DFT results

Q: What does PET-OMat-S (machine-learned potential) give for InGa₃Sb₄ (space group Amm2, #38)?
A: The bulk modulus is 42 GPa.

Task: estimate the Stillinger-Weber (force field) result for Hg2Cd5S6Te (space group R3m).
Answer: bulk modulus 61 GPa

Task: estimate the PET-OMAD-S (machine-learned potential) result for Al₄P₃As (space group R3m, #160).
Answer: bulk modulus 79 GPa

Task: estimate the PET-OMAD-S (machine-learned potential) result for NbTiGe₂ (space group Cmmm, #65).
Answer: bulk modulus 136 GPa

Q: What does PET-OMat-S (machine-learned potential) give for Sc₂YN₃ (space group P-3m1, #164)?
A: The bulk modulus is 177 GPa.

Task: estimate the GFN1-xTB (tight binding) result for InGa₄AlP₆ (space group P3m1, #156).
Answer: bulk modulus 71 GPa

Task: estimate the PET-MAD-S 1.6 (machine-learned potential) result for NaSnP (space group P6₃mc, #186).
Answer: bulk modulus 37 GPa

Task: estimate the MACE-MPA-0 (machine-learned potential) result for SnSeO₄ (space group Pnma, #62).
Answer: bulk modulus 20 GPa

Task: estimate the MACE-MPA-0 (machine-learned potential) result for GaAl2BSb4 (space group Pmm2).
Answer: bulk modulus 57 GPa

Q: What does PET-OMat-S (machine-learned potential) give for TiNb₂N₃ (space group P4/mmm, #123)?
A: The bulk modulus is 275 GPa.

Task: estimate the PET-OMat-S (machine-learned potential) result for CrCdTe₂ (space group R3m, #160).
Answer: bulk modulus 38 GPa

Q: What does GFN1-xTB (tight binding) give for PbGeSi₄N₈ (space group F-43m, #216)?
A: The bulk modulus is 188 GPa.

Task: estimate the CHGNet 0.3.0 (machine-learned potential) result for Na₂NiF₆ (space group Fm-3m, #225).
Answer: bulk modulus 37 GPa

Task: estimate the MACE-MPA-0 (machine-learned potential) result for BiRuO₃ (space group R3c, #161).
Answer: bulk modulus 123 GPa

Task: estimate the MACE-MPA-0 (machine-learned potential) result for MnFe2 (space group C2/m) (remark: doubtful).
Answer: bulk modulus 122 GPa

Q: What does PBE give for AuHg (space group P63/mmc)?
A: The bulk modulus is 63 GPa.

Q: What does PET-MAD-S 1.6+D3(BJ) (machine-learned potential) give for wurtzite InN (space group P63mc)?
A: The bulk modulus is 143 GPa.
As measured, it has a bulk modulus of 139 GPa (wurtzite, from measured elastic constants).

Q: What does PBE give for orthorhombic platinum silicide?
A: The bulk modulus is 173 GPa.

Q: What does PET-MAD-S 1.6 (machine-learned potential) give for TaNbGe₄ (space group F222, #22)?
A: The bulk modulus is 136 GPa.

Task: estimate the LDA result for CuAu-ordered AlGaN₂.
Answer: bulk modulus 207 GPa

Q: What does MACE-MPA-0 (machine-learned potential) give for KLiBi₂O₆ (space group R3, #146)?
A: The bulk modulus is 63 GPa.

Task: estimate the PBEsol result for CsPbI₂Br perovskite (space group P4/mmm, #123).
Answer: bulk modulus 19 GPa

Q: What does PET-OMat-S (machine-learned potential) give for Ta₂NbC₃ (space group P-3m1, #164)?
A: The bulk modulus is 305 GPa.

Task: estimate the PBEsol result for tin (space group I4/mmm, #139).
Answer: bulk modulus 39 GPa
In the lab, Sn (tetragonal, I41/amd) shows a bulk modulus of 55.4 GPa (298 K).

Q: What does PET-OMat-S (machine-learned potential) give for Zn₃STe₂ (space group P3m1, #156)?
A: The bulk modulus is 48 GPa.

Task: estimate the PET-OMat-S (machine-learned potential) result for TaRe₂ (space group I4/mmm, #139).
Answer: bulk modulus 290 GPa

Q: What does MACE-MPA-0 (machine-learned potential) give for Mg2ZrGeO6 (space group R3)?
A: The bulk modulus is 137 GPa.

Task: estimate the PBEsol result for rocksalt zinc selenide.
Answer: bulk modulus 83 GPa
As measured, ZnSe (cubic, F-43m) has a bulk modulus of 59.5 GPa (single crystal, 298 K, from single-crystal elastic constants at constant E).

Q: What does PBE give for Pb2ZrTiO6 (space group P4/mmm)?
A: The bulk modulus is 164 GPa.
When PbZr0.5Ti0.5O3 (alloy) is measured, the bulk modulus is 76 GPa (ceramic, sample possibly porous).

Q: What does r2SCAN give for hcp gold (space group P6₃/mmc, #194)?
A: The bulk modulus is 151 GPa.
In experiments on Au (fcc, Fm-3m), the bulk modulus is 173.2 GPa (293 K).

Q: What does PBEsol give for W3AlC2 (space group P63/mmc)?
A: The bulk modulus is 254 GPa.

Task: estimate the EAM (force field) result for CoPtCu₂ (space group Cmmm, #65).
Answer: bulk modulus 172 GPa